Task: estimate the r2SCAN+rVV10 result for a C atom (in C3H9Si; bonded to 3 H and Si; one of 3 alike) of the adsorbed product of the step N-H* + SiMe3(NMe2) → N-SiMe3* + HNMe2 on θ-TaN(0001), with a full layer of NH in the places of the next N (adsorbed at an areal density of 1.12/nm²) (remark: an idealized termination; the program warned about the relaxation's electronic state; the product may have lower forms).
Answer: bond length C-H 1.09 Å, bond length C-Si 1.89 Å and height above the adsorbate-free surface's top heavy atom 2.7 Å

Q: What does DD-r2SCAN give for Zn on Al's site in α-Al2O3 (R-3c) (net spin 1 μB at charge 0 and 0 μB at charge -1)?
A: The transition level above valence band (0/-1) is 1.99 eV and the transition level below conduction band (0/-1) is 8.16 eV.

Q: What does rev-vdW-DF2 give for the reaction CuI* + H* → Cu* + HI* on Al/Cu-terminated η2-CuAl(001) (axes b < c < a) (remark: this method missed its lab check; no saddle, and the path may rise further)?
A: The energy of the proposed path's top above the separately adsorbed reactants is 2.08 eV.

Q: What does optB88-vdW//rev-vdW-DF2 give for the elementary step CH3CH2I* → CH2CH2I* + H* on I-covered Mo(110) with 5.3 preadsorbed I atoms per nm² (1.12 nm² surface supercell) (remark: the same calculation in rev-vdW-DF2 missed its lab check on clean surfaces' barriers; the barrier may be too high, as the path starts above the reactants' lowest state; the saddle is mainly another motion than the bond's breaking; further bonds break past the saddle)?
A: The activation barrier from the adsorbed reactant is 0.54 eV.

Task: estimate the ωB97M-V/SMD//B3LYP-D4 result for the breaking of the Zr-O bond in a cluster model of ZrO2, ZrF3-OZr(OH)3, by HF with H3O⁺ participation in the aqueous phase (via initial addition of the incoming ligand to the metal, 1 M etchant as a preformed complex, 3 added explicit waters) (remark: this method missed its lab check; includes the metal's uptake of water; the metal may hold too few waters; forms with a further bridge, which can be much lower, were left out).
Answer: Gibbs energy of the first transition state relative to the separated reactants (Zr-F forms and H transfer, 25 °C) -116.0 kJ/mol, Gibbs energy of the intermediate relative to the separated reactants (with the bond whole and a new group other than water on the metal, 25 °C) -180.7 kJ/mol and Gibbs energy of the second transition state relative to the separated reactants (Zr-O breaks, 25 °C) -140.0 kJ/mol

Q: What does HISS give for a Si dangling bond (backed by two O and one Si) near the interface of SiO2 on Si(110) (1.4 Å into the amorphous SiO2 from interface 1, total charge 0, reaction: Si-H + HCl → Si-Cl + H2) (remark: one path at one site in one model; the products have a lower arrangement; not checked against measurements)?
A: The reverse barrier is 1.74 eV and the reaction energy (final less initial state) is -0.26 eV.

Task: estimate the CCSD(T)//ωB97X-D3(BJ) result for the gas-phase dissociative electron attachment e⁻ + HfCp(OMe) → Hf(OMe) + Cp⁻ (remark: not checked against measurements).
Answer: thermochemical threshold energy at 0 K 2.47 eV

Task: estimate the r²SCAN result for the (Ca_Y + Si_Y) complex in C-type yttrium oxide (charge +1, C1 symmetry, local vibrational mode: the highest of 4, mainly a stretch of O-Si) (remark: its lab check passed, but had no case like this).
Answer: harmonic wavenumber 806 cm-1, harmonic wavenumber (³⁰Si in place of ²⁸Si at the defect's Si) 794 cm-1 and harmonic wavenumber (¹⁸O in place of ¹⁶O at an O 1.67 Å from the defect's Si) 795 cm-1

Q: What does DD-r2SCAN give for vanadium incorporated on the Sn sublattice in rutile tin dioxide (P4_2/mnm, tetragonal) (spin-polarized, total moment 1 μB at charge state +2 and 0 μB at charge state +1)?
A: The mass-weighted displacement ΔQ between the charge states (+2/+1) is 3.87 amu^½ Å and the largest displacement of an atom between the charge states (+2/+1) is 0.28 Å.

Q: What does optB88-vdW//rev-vdW-DF2 give for Ni(cyclo[C(CHCH3)CHCHCHCH])(EtCp) adsorbed on Ni/Si-terminated NiSi(010) (axes b < a < c) (remark: the same calculation in rev-vdW-DF2 missed its lab check; an adsorbate's ring lies on the surface, and has nearly left its metal)?
A: The formation energy (against Ni(s), CH4(g) and H2(g)) is 11.79 eV.

Task: estimate the HSE06 on r2SCAN geometries result for an O atom (bonded to 3 In and 1 Ga; 3.83 Å from the defect) at interstitial H (charge +1; as a hydroxyl; nearest metals In at 2.7 Å, In at 2.7 Å, In at 2.8 Å, In at 2.9 Å and In at 3.0 Å) in indium gallium oxide (amorphous, 3 In per 1 Ga) (remark: such values missed their lab check; a learned potential made the glass; includes a lasting rearrangement of the glass; the sign means little, as η is near 1).
Answer: quadrupole coupling C_Q of ¹⁷O 2.89 MHz

Task: estimate the HSE result for H on Sb's site in Al4Sb3As (P-43m) (an ordered alloy) (remark: spin-orbit coupling matters here, and is left out; a charge may not be stable).
Answer: transition level above valence band (0/-2) 1.22 eV and transition level below conduction band (0/-2) 0.20 eV

Task: estimate the HSE result for the (N_O + Sc_Zr) complex in monoclinic zirconia (P2_1/c, monoclinic) (charge +1, spin 1/2, on the O site with 3 Zr at a mean 2.09 Å, about C1 symmetry, nucleus: O with 3 Zr at 2.06 to 2.13 Å, 2.75 Å from the atom with the most spin).
Answer: net p spin on the atom (in its PAW sphere) 0.021 electrons

Q: What does r²SCAN give for a Ga atom (neighbours O at 1.77, 1.80 and 1.82 Å; nearest metal Zn at 3.12 Å; 2.39 Å from the defect) at an O vacancy (charge +2; the missing O was bonded to 1 In, 1 Ga and 1 Zn; nearest metals Ga at 2.4 Å, Zn at 2.6 Å, In at 2.6 Å, Ga at 2.8 Å and Ga at 2.9 Å) in amorphous In-Ga-Zn oxide (In:Ga:Zn = 1:4:1) (remark: not checked against measurements; a learned potential made the glass; without the cell's charged background, about 0.2 eV higher per unit of positive charge; with the core hole its sign may differ)?
A: The initial-state Ga 1s binding-energy shift (relative to its element's mean in the defect-free film) is 1.39 eV and the initial-state Ga 1s binding-energy shift (relative to the same atom without the defect) is 1.44 eV.

Task: estimate the HSE06 ΔSCF on r2SCAN geometries result for a Zn atom (with a share of the trapped electrons; neighbours O at 2.00, 2.24 and 2.26 Å; H at 1.67 Å; nearest metal Zn at 2.46 Å; 1.67 Å from the defect) at an O vacancy with one H 2.7 Å away (charge -1; as H on metal; the missing O was bonded to 1 In and 3 Zn; the metals nearest to the vacant site are Zn at 1.6 Å, Zn at 1.8 Å, In at 2.0 Å, Zn at 2.2 Å and Zn at 3.1 Å) in amorphous multicomponent oxide with In, Ga and Zn cations in a mole ratio of 5:1:6 (remark: not checked against measurements; a learned potential made the glass; it may ionize in a larger cell; metals trap two of the electrons, and in HSE06 such forms are almost never as stable as charge +1; without the cell's charged background, about 0.2 eV higher per unit of positive charge).
Answer: core-level Zn 2p binding-energy shift (relative to its element's mean in the defect-free film) -0.46 eV

Task: estimate the rev-vdW-DF2 on r2SCAN+rVV10 geometries result for the reaction B-O + HBr → B-Br + H-O of one molecule with one B-O bond in amorphous Si28B6P4O75 (BPSG, 3 B : 2 P : 14 Si) (attack on B with 3 O ligands, at one bond of length 1.37 Å selected for a low TS, leaving O attached to 1 B and 1 Si at 118° relative to the bond) (remark: the same calculation in r2SCAN+rVV10 missed its lab check on reaction energies; the glass is a bond-switching model; the attacked bond doesn't fully break).
Answer: reaction energy (from the free gas and the empty glass, negative if favourable) 0.51 eV